* Ca3Au2Zn2Sb4 (P-3m1), Lu substituting for Ca (12-fold site), 1 in 9: DFT (PBEsol) energy of substitution 0.8 eV
* MgLa2YCo (P4/mmm): HISS density of states N(E) averaged over approximately EF ± 0.4 eV 0.943 states/eV per atom
* pentatitanium trisilicide (Ti5Si3) (P63/mcm), antimony replacing silicon (Sb_Si), substituted fraction x = 1/18: HISS density of states N(E) averaged over approximately EF ± 0.4 eV 0.389 states/eV per atom
* HfAs (Cmcm): HISS computed VBM–CBM gap 0.0 eV